Simulation summary

Task: estimate the r²SCAN result for a •C≡Si3 center with O added close to the SiO2/4H-SiC{0001} interface (0.9 Å from the SiO2/4H-SiC(000-1) C-face interface (interface 2), on the 4H-SiC side) (remark: one site in one model; a lower structure may be missing; the passivant also bonds to other atoms; the same calculation in HSE06 missed its lab check).
Answer: transition level above valence band of 4H-SiC (0/-1) 1.54 eV